Simulation summary

InAl2As3 (Pmn2_1), (1 0 0)-oriented surface, 8.2 Å slab / r²SCAN / E_surf: 0.72 J/m²